{"compound": "Os₄Al₁₃", "space_group": "P1̄", "system": "V(Al)[0] (site 2 of 7), 34-atom cell", "method": "DFT-PBE", "avg. 1NN radial relaxation around the defect (+ outward, − inward) [Å]": -0.170, "maximum change in position of a host atom [Å]": 1.035}
{"compound": "(010)-oriented gallium niobate surface", "space_group": "Cmmm", "system": "10.0 Å film", "method": "HSE06@PBE", "calculated E_g [eV]": 3.65}
{"compound": "Cr3Si-type OsMo₃", "system": "Oᵢ[0], 32-atom cell", "method": "DFT-r2SCAN", "maximum change in position of a host atom [Å]": 0.226}
{"compound": "lutetium nickel borocarbide", "space_group": "I4/mmm", "system": "N(B), 10% N", "method": "DFT-PBEsol", "unit cell dimension a [Å]": 3.430, "c lattice constant [Å]": 10.44, "average distance from the dopant site to its nearest neighbor [Å]": 1.333, "relative change in volume per atom [%]": -0.298}
{"compound": "(001)-oriented FeSi-type BeAu surface", "system": "7.0 Å film", "method": "DFT-PBEsol", "electronic DOS in a window of about ±0.2 eV centered on the Fermi energy [states/eV per atom]": 0.308}
{"compound": "akimotoite (magnesium metasilicate)", "system": "(0001) facet, 9.2 Å film", "method": "MACE-MPA-0 (machine-learned potential)", "surface energy [J m⁻²]": 1.01}
{"compound": "WTaS₂Se₂", "space_group": "P6̄m2", "system": "V(Ta)[0], 24-atom cell", "method": "PBE+D3(BJ)", "electronic DOS in a window of about ±0.4 eV centered on the Fermi energy [states/eV per atom]": 0.382}
{"compound": "(001)-oriented germanium surface", "system": "5.8 Å film, hydrogen-capped", "method": "DFT-PBE", "E_vac − E_VBM [eV]": 5.13}
{"compound": "SnGeSi", "space_group": "P3m1", "method": "DFT-r2SCAN", "unit cell dimension a [Å]": 4.171, "c lattice constant [Å]": 10.25}
{"compound": "AlGaIn₂Sb₃As", "space_group": "Cm", "method": "DFT-PBE", "volume per atom [Å³/atom]": 31.5}
{"compound": "Ti₂CaSrO₆", "space_group": "I4̄2m", "system": "Ti(Ca)[0], 40-atom cell", "method": "DFT-PBEsol", "remark": "doubtful: the moment doesn't fit the electron count, so bands are partly filled on this k-mesh", "net μ_spin per cell [μB]": 0.537, "highest spin magnetic moment among all atomic sites [μB]": 0.456}
{"compound": "ZrSiC₂", "space_group": "R3m", "method": "HSE06@PBE", "calculated E_g [eV]": 1.81}
{"compound": "(100)-oriented ZrHfN₂ surface", "space_group": "Pmmn", "system": "4.7 Å film", "method": "DFT-PBE", "remark": "doubtful: it includes the strain energy of another functional's geometry", "surface energy [J m⁻²]": 2.55}
{"compound": "GeSi₉", "space_group": "Cm", "system": "V(Si)[0] (site 7 of 9), 30-atom cell", "method": "DFT-PBE", "calculated occupied-unoccupied gap [eV]": 0.000}
{"compound": "AlSb", "space_group": "F-43m", "method": "DFT-PBEsol", "B_0 [GPa]": 54, "expt.": "bulk modulus 58.1 GPa"}
{"compound": "MoWC₂", "space_group": "Pmm2", "system": "V(Mo)[0], 32-atom cell", "method": "PW91", "electronic DOS in a window of about ±0.4 eV centered on the Fermi energy [states/eV per atom]": 0.296}